Formula  Symmetry  Case  Functional  Result
KBaBi  F-43m, cubic  -  SOGGA  heat of formation -0.6 eV atom⁻¹
Fe6InGaB  P-6, hexagonal  ferromagnetic order  HISS  calculated band gap 0.0 eV
Cs2BaPb2Te4  C2/m, monoclinic  +2.4% shear, axes [001] and [010]  HSE06  mean nearest-neighbour distance 3.238 angstrom; minimum first-shell distance around Ba 3.472 angstrom; longest Ba–neighbour distance in the first coordination sphere 3.517 angstrom
C10H10Br2O2  Cc  -  r2SCAN+D3(BJ)  calculated direct gap Eg,dir 1.865 eV